OH/H-terminated Si(100)-(2×1) (one of each per dimer, all OH on the same side of the dimer row), F atom (bonded to Si of the surface; one of 2 alike) of reacted F2 (split into 2 × F (on Si)), at a coverage of 0.85/nm² / r2SCAN ΔSCF on r2SCAN+rVV10 geometries (remark: not checked against measurements; other products may be lower) / F 1s binding energy minus that of F bonded to F in gaseous F2 -6.69 eV / initial-state contribution to the F 1s core-level shift relative to F bonded to F in gas-phase F2 -3.68 eV / core-hole screening component of the F 1s XPS shift relative to F-bonded F in gaseous F2 -3.01 eV
bare, unpassivated (110) RuAl, F atom (bonded to Ta; F-Ta 1.88 Å) of intact adsorbed TaF5, at a coverage of 1.00/nm² / r2SCAN ΔSCF on r2SCAN+rVV10 geometries (remark: not checked against measurements; a charge-transfer final state, so the main line may lie higher) / chemical shift ΔE_b of the F 1s photoelectron line against TaF5 vapour (F on Ta, 1.84 Å from its non-hydrogen neighbour) once the substrate's work function before adsorption is added -4.70 eV / final-state (screening) part of the F 1s shift (relative to F bonded to Ta in gaseous TaF5, 1.84 Å from its heavy neighbour, after adding the adsorbate-free surface's work function) -2.55 eV